First-principles data

r²SCAN run on trigonal V₆C₅, dilute Sn dopant finished: solution energy of Sn = 4.72 eV, E_sol(Sn) at the solubility limit = 4.72 eV, volume change per Sn solute atom = 6.4 Å3
r²SCAN run on B20 CoSi in P213, dilute Sn solute finished: solution energy of Sn = 1.77 eV, E_sol(Sn) at the solubility limit = 1.77 eV, volume change per Sn solute atom = 9.7 Å3